Calculated properties

1. InGaZnO₄ in a low-density amorphous state at 5.24 g/cm³, Ga atom (bonded to 4 O; 3.77 Å from the defect) at interstitial H (charge +1; as a hydroxyl; nearest metals Zn at 2.6 Å, In at 2.6 Å, In at 2.7 Å, Zn at 2.9 Å and Zn at 3.1 Å): DFT (r2SCAN) (remark: such values missed their lab check; a learned potential made the glass) NQCC C_Q for Ga-71 22.3 MHz, electric field gradient asymmetry parameter 0.82
2. amorphous form of Ga₂O₃, Ga atom (bonded to 5 O at 1.82 to 2.23 Å), quenched, defect-free, sample ID 3: DFT (r2SCAN) (remark: such values missed their lab check; a learned potential made the glass) NQCC C_Q for Ga-71 -20.3 MHz, electric field gradient asymmetry parameter 0.49
3. In-Ga-Zn oxide (amorphous, 3:1:2 metal atomic ratio), Ga atom (bonded to 4 O; 3.82 Å from the defect) at an O vacancy (charge 0; the missing O was bonded to 3 In; nearest metals In at 1.3 Å, In at 1.9 Å, In at 2.6 Å, In at 3.6 Å and Zn at 3.8 Å): DFT (r2SCAN) (remark: such values missed their lab check; a learned potential made the glass) NQCC C_Q for Ga-71 13.0 MHz, electric field gradient asymmetry parameter 0.83
4. In-Ga-Zn oxide (amorphous, 1:3:6 metal atomic ratio), Ga atom (bonded to 4 O; to 5 O without the defect; 2.24 Å from the defect) at an O vacancy holding one H (charge -1; as H on metal; the missing O was bonded to 2 Ga and 2 Zn; nearest metals Ga at 1.8 Å, Ga at 2.2 Å, Zn at 2.4 Å, Zn at 2.6 Å and Zn at 2.9 Å): LAK on r2SCAN geometries (remark: such values missed their lab check; a learned potential made the glass; metals trap two of the electrons, and in HSE06 such forms are almost never as stable as charge +1) NQCC C_Q for Ga-71 11.7 MHz
5. In-Ga-Zn oxide (amorphous, 3:2:1 metal atomic ratio), Ga atom (bonded to 4 O; 2.96 Å from the defect) at interstitial H (charge -1; as H on metal; nearest metals In at 1.9 Å, In at 2.0 Å, Ga at 2.8 Å, Ga at 3.0 Å and In at 3.5 Å): HSE06 on r2SCAN geometries (remark: such values missed their lab check; a learned potential made the glass; the structure isn't a minimum in HSE06; usually not the lowest form at this charge) NQCC C_Q for Ga-71 -25.8 MHz
6. In-Ga-Zn oxide (amorphous, 2:1:1 metal atomic ratio), Ga atom (bonded to 4 O; 3.71 Å from the defect) at an O vacancy holding one H (charge +1; as H on metal; the missing O was bonded to 1 In, 1 Ga and 1 Zn; nearest metals Ga at 1.8 Å, In at 2.3 Å, Zn at 2.6 Å, Ga at 3.3 Å and Zn at 3.5 Å): DFT (r2SCAN) (remark: such values missed their lab check; a learned potential made the glass; the sign means little, as η is near 1) NQCC C_Q for Ga-71 12.7 MHz, electric field gradient asymmetry parameter 0.97
7. In-Ga-Zn oxide (amorphous, 1:2:1 metal atomic ratio), Ga atom (bonded to 4 O; 3.06 Å from the defect) at interstitial H (charge -1; as H on metal; nearest metals Ga at 1.6 Å, Zn at 2.1 Å, Ga at 2.7 Å, Ga at 3.1 Å and Ga at 3.2 Å): HSE06 on r2SCAN geometries (remark: such values missed their lab check; a learned potential made the glass; usually not the lowest form at this charge; includes a lasting rearrangement of the glass; the sign means little, as η is near 1) NQCC C_Q for Ga-71 -13.9 MHz
8. non-crystalline In-Ga oxide of metal composition In:Ga = 1:5, Ga atom (bonded to 4 O; 2.92 Å from the defect) at an O vacancy holding one H (charge +1; as H on metal; the missing O was bonded to 3 Ga; nearest metals Ga at 2.0 Å, Ga at 2.2 Å, Ga at 2.7 Å, Ga at 3.0 Å and Ga at 3.3 Å): LAK on r2SCAN geometries (remark: such values missed their lab check; a learned potential made the glass; includes a lasting rearrangement of the glass) NQCC C_Q for Ga-71 15.2 MHz
9. In-Ga-Zn oxide (amorphous, 1:1:4 metal atomic ratio), Ga atom (bonded to 4 O; 3.46 Å from the defect) at interstitial H (charge -1; as H on metal; nearest metals Ga at 1.6 Å, In at 2.2 Å, Zn at 2.5 Å, In at 3.4 Å and Ga at 3.5 Å): DFT (r2SCAN) (remark: such values missed their lab check; a learned potential made the glass; usually not the lowest form at this charge; includes a lasting rearrangement of the glass) NQCC C_Q for Ga-71 12.9 MHz, electric field gradient asymmetry parameter 0.58
10. In-Ga-Zn oxide (amorphous, 1:1:2 metal atomic ratio), Ga atom (bonded to 4 O; 3.47 Å from the defect) at an O vacancy (charge 0; the missing O was bonded to 2 In and 2 Zn; nearest metals Zn at 1.7 Å, In at 1.7 Å, In at 2.3 Å, Zn at 3.0 Å and Ga at 3.5 Å): HSE06 on r2SCAN geometries (remark: such values missed their lab check; a learned potential made the glass; the structure isn't a minimum in HSE06) NQCC C_Q for Ga-71 18.3 MHz
11. In-Ga-Zn oxide (amorphous, 4:2:3 metal atomic ratio), Ga atom (bonded to 5 O; 3.77 Å from the defect) at an O vacancy holding one H (charge +1; as H on metal; the missing O was bonded to 3 In; nearest metals In at 2.1 Å, In at 2.2 Å, In at 2.4 Å, In at 3.1 Å and In at 3.2 Å): HSE06 on r2SCAN geometries (remark: such values missed their lab check; a learned potential made the glass) NQCC C_Q for Ga-71 -24.5 MHz
12. amorphous Ga-Zn oxide (Ga:Zn = 1:2), Ga atom (neighbours O at 1.91, 1.93, 1.93, 1.96 and 1.97 Å; nearest metal Zn at 2.77 Å; 3.17 Å from the defect) at interstitial H (charge +1; as a hydroxyl; nearest metals Zn at 2.5 Å, Zn at 2.5 Å, Zn at 2.7 Å, Zn at 2.9 Å and Zn at 3.2 Å): DFT (r2SCAN) (remark: such values missed their lab check; a learned potential made the glass; includes a lasting rearrangement of the glass) NQCC C_Q for Ga-71 18.2 MHz, electric field gradient asymmetry parameter 0.79
13. In-Ga-Zn oxide (amorphous, 1:3:2 metal atomic ratio), Ga atom (bonded to 4 O; 3.41 Å from the defect) at an O vacancy (charge 0; the missing O was bonded to 2 Ga and 1 Zn; nearest metals Ga at 1.5 Å, Ga at 1.8 Å, Zn at 2.7 Å, Ga at 3.4 Å and Zn at 3.5 Å): LAK on r2SCAN geometries (remark: such values missed their lab check; a learned potential made the glass) NQCC C_Q for Ga-71 -11.9 MHz
14. non-crystalline In-Ga oxide of metal composition In:Ga = 1:1, Ga atom (bonded to 4 O; 3.64 Å from the defect) at an O vacancy (charge +2; the missing O was bonded to 2 In and 1 Ga; nearest metals In at 2.1 Å, In at 2.4 Å, Ga at 2.6 Å, Ga at 3.6 Å and In at 3.7 Å): LAK on r2SCAN geometries (remark: such values missed their lab check; a learned potential made the glass; includes a lasting rearrangement of the glass) NQCC C_Q for Ga-71 -7.9 MHz
15. In-Ga-Zn oxide (amorphous, 2:3:1 metal atomic ratio), Ga atom (bonded to 4 O; 3.71 Å from the defect) at an O vacancy holding one H (charge +1; as H on metal; the missing O was bonded to 1 In, 2 Ga and 1 Zn; nearest metals Ga at 2.0 Å, Ga at 2.2 Å, Zn at 2.2 Å, In at 2.6 Å and Ga at 2.9 Å): DFT (r2SCAN) (remark: such values missed their lab check; a learned potential made the glass; includes a lasting rearrangement of the glass; the sign means little, as η is near 1) NQCC C_Q for Ga-71 -7.4 MHz, electric field gradient asymmetry parameter 0.98
16. amorphous In-Ga oxide (In:Ga = 1:2), Ga atom (bonded to 6 O; 3.72 Å from the defect) at an O vacancy (charge 0; the missing O was bonded to 2 In and 1 Ga; nearest metals Ga at 1.6 Å, In at 1.9 Å, In at 2.4 Å, Ga at 3.0 Å and Ga at 3.4 Å): DFT (r2SCAN) (remark: such values missed their lab check; a learned potential made the glass) NQCC C_Q for Ga-71 -22.5 MHz, electric field gradient asymmetry parameter 0.47
17. In-Ga-Zn oxide (amorphous, 3:1:1 metal atomic ratio), Ga atom (bonded to 5 O; 3.61 Å from the defect) at an O vacancy holding one H (charge +1; as H on metal; the missing O was bonded to 3 In; nearest metals In at 2.1 Å, In at 2.1 Å, In at 2.1 Å, Ga at 3.5 Å and In at 3.8 Å): DFT (r2SCAN) (remark: such values missed their lab check; a learned potential made the glass) NQCC C_Q for Ga-71 -13.9 MHz, electric field gradient asymmetry parameter 0.71
18. non-crystalline Ga-Zn oxide of metal composition Ga:Zn = 2:1, Ga atom (bonded to 4 O; 3.58 Å from the defect) at an O vacancy holding one H (charge -1; as H on metal; the missing O was bonded to 2 Ga and 2 Zn; nearest metals Ga at 1.1 Å, Ga at 1.7 Å, Zn at 2.5 Å, Ga at 3.2 Å and Zn at 3.4 Å): LAK on r2SCAN geometries (remark: such values missed their lab check; a learned potential made the glass; metals trap two of the electrons, and in HSE06 such forms are almost never as stable as charge +1; includes a lasting rearrangement of the glass) NQCC C_Q for Ga-71 22.6 MHz
19. In-Ga-Zn oxide (amorphous, 2:2:1 metal atomic ratio), Ga atom (bonded to 4 O at 1.80 to 1.90 Å), quenched, defect-free, sample ID 8: DFT (r2SCAN) (remark: such values missed their lab check; a learned potential made the glass) NQCC C_Q for Ga-71 21.6 MHz, electric field gradient asymmetry parameter 0.34
20. In-Ga-Zn oxide (amorphous, 1:4:1 metal atomic ratio), Ga atom (bonded to 5 O; 3.67 Å from the defect) at an O vacancy (charge 0; the missing O was bonded to 1 In and 2 Ga; nearest metals Ga at 1.3 Å, Ga at 1.7 Å, In at 2.5 Å, Ga at 3.1 Å and Ga at 3.4 Å): LAK on r2SCAN geometries (remark: such values missed their lab check; a learned potential made the glass) NQCC C_Q for Ga-71 -17.6 MHz
21. In-Ga-Zn oxide (amorphous, 5:1:3 metal atomic ratio), Ga atom (bonded to 4 O; 3.77 Å from the defect) at an O vacancy (charge +2; the missing O was bonded to 2 In, 1 Ga and 1 Zn; nearest metals In at 2.3 Å, In at 2.3 Å, Zn at 2.5 Å, Ga at 2.9 Å and In at 3.3 Å): DFT (r2SCAN) (remark: such values missed their lab check; a learned potential made the glass; the structure isn't a minimum in HSE06; includes a lasting rearrangement of the glass; the sign means little, as η is near 1) NQCC C_Q for Ga-71 17.8 MHz, electric field gradient asymmetry parameter 0.99